Simulation summary

Pb$_{3}$Ir in contact with a-ZrO$_{2}$
functional: r2SCAN with HSE06 band edges
remark: a learned potential made the glass; doubtful
φ$_{Bp}$: 3.77 eV

ML Bi$_{2}$Se$_{3}$ in contact with graphite
functional: r2SCAN+rVV10 with HSE06 band edges
remark: this method failed a lab check: a barrier's change between two contacts, against spectra
φ$_{Bp}$: 1.52 eV

Ir$_{3}$W in contact with a-ZrO$_{2}$
functional: r2SCAN with HSE06 band edges
remark: a learned potential made the glass; doubtful
φ$_{Bp}$: 3.29 eV

a-Nb$_{0.9}$Si$_{0.1}$O$_{2.45}$ on top of GaN
functional: r2SCAN with hybrid band edges
remark: a learned potential made the glass
hole injection barrier: 1.16 eV

Sc$_{3}$Zn in contact with a-HfO$_{2}$
functional: r2SCAN with HSE06 band edges
remark: a learned potential made the glass; doubtful
φ$_{Bp}$: 4.57 eV

a-Ta$_{0.6}$Zr$_{0.4}$O$_{2.3}$ on top of 4H-SiC
functional: r2SCAN with hybrid band edges
remark: a learned potential made the glass
hole injection barrier: 2.04 eV

V3Pd on amorphous HfO2
functional: r2SCAN with HSE06 band edges
remark: a learned potential made the glass; doubtful
φ$_{Bp}$: 3.95 eV

a-Al$_{2}$Zr$_{2}$O$_{7}$ on top of GaN
functional: r2SCAN with hybrid band edges
remark: a learned potential made the glass
hole injection barrier: 1.29 eV

HfTi on amorphous Al2O3
functional: r2SCAN with HSE06 band edges
remark: a learned potential made the glass; doubtful
φ$_{Bp}$: 4.58 eV

NbRu in contact with a-Al$_{2}$O$_{3}$
functional: r2SCAN with HSE06 band edges
remark: a learned potential made the glass; doubtful
φ$_{Bp}$: 4.28 eV

amorphous Ti0.7Nb0.3O2.15 on GaN
functional: r2SCAN with hybrid band edges
remark: a learned potential made the glass
hole injection barrier: 1.14 eV

AuTa in contact with a-SiO$_{2}$
functional: r2SCAN with HSE06 band edges
remark: a learned potential made the glass; doubtful
φ$_{Bp}$: 4.93 eV

Nb$_{3}$Mo in contact with a-Al$_{2}$O$_{3}$
functional: r2SCAN with HSE06 band edges
remark: a learned potential made the glass; doubtful
φ$_{Bp}$: 4.54 eV

Bi$_{3}$Cu in contact with a-ZrO$_{2}$
functional: r2SCAN with HSE06 band edges
remark: a learned potential made the glass; doubtful
φ$_{Bp}$: 3.54 eV

Sb3Al on amorphous HfO2
functional: r2SCAN with HSE06 band edges
remark: a learned potential made the glass; doubtful
φ$_{Bp}$: 4.12 eV

Zr in contact with a-ZrO$_{2}$
functional: r2SCAN with HSE06 band edges
remark: a learned potential made the glass; doubtful
φ$_{Bp}$: 4.25 eV

CaSi in contact with a-HfO$_{2}$
functional: r2SCAN with HSE06 band edges
remark: a learned potential made the glass; doubtful
φ$_{Bp}$: 4.65 eV

a-Ge$_{2}$Nb$_{2}$O$_{9}$ on top of 4H-SiC
functional: r2SCAN with hybrid band edges
remark: a learned potential made the glass
hole injection barrier: 3.07 eV

Cu3Ru on amorphous SiO2
functional: r2SCAN with HSE06 band edges
remark: a learned potential made the glass; doubtful
φ$_{Bp}$: 5.12 eV

Tl in contact with a-ZrO$_{2}$
functional: r2SCAN with HSE06 band edges
remark: a learned potential made the glass; doubtful
φ$_{Bp}$: 4.08 eV

a-SiO$_{1.22}$N$_{0.52}$ on top of 4H-SiC
functional: r2SCAN with hybrid band edges
remark: a learned potential made the glass
hole injection barrier: 0.978 eV

Ti$_{3}$Tc in contact with a-Al$_{2}$O$_{3}$
functional: r2SCAN with HSE06 band edges
remark: a learned potential made the glass; doubtful
φ$_{Bp}$: 4.60 eV

amorphous Hf2Nb2O9 on 4H-SiC
functional: r2SCAN with hybrid band edges
remark: a learned potential made the glass
hole injection barrier: 2.25 eV

Ru$_{3}$Cr in contact with a-ZrO$_{2}$
functional: r2SCAN with HSE06 band edges
remark: a learned potential made the glass; doubtful
φ$_{Bp}$: 3.58 eV